- tetragonal Li2ZnSiTe4 (space group I-4, tetragonal): r2SCAN+rVV10 splitting between the lowest and next conduction bands at the conduction band minimum 0.97 eV, minimum VB1–VB2 splitting over states near the VBM 0.12 eV, smallest principal effective mass of holes 0.49 m_e, highest hole effective mass in any crystal direction 0.70 m_e, energy separation between the VBM and the opposite-spin valence band edge 0.00 eV, splitting between the top two valence bands at the VBM 0.19 eV